Formula, Symmetry, System, Method, Directionally averaged tensile surface stress [N/m]
In3 La3 Pd2 Zn1 (10-10), "P-62m, #189", half a layer of LaZnIn termination above In, r2SCAN, 0.9
Al1 Mn1 (101), "Pmma, #51", half a layer of Al termination above half a layer of Al and Mn, r2SCAN, 1.0
Rh2GeSb, Pmc21, "(110) surface, ending in GeSb over Rh", r2SCAN, 0.0
Cu1 Ga1 Pd2 Sc4 (0001), "R-3m, #166", half a layer of Cu termination above Sc, r2SCAN, 1.8
Na3VOS3, Cmc21, "(010) surface, ending in Na3S3 over VO", r2SCAN, 0.3
Bi2 Se1 (01-11), "P-3m1, #164", Se termination above Bi, r2SCAN+rVV10, 0.2
As1 Cr1 (0001), "P63/mmc, #194", half a layer of As termination above Cr, r2SCAN, 0.5
Ag1 Cd2 Ga1 S4 (101), "I-42m, #121", half a layer of Ag termination above S, r2SCAN, -0.2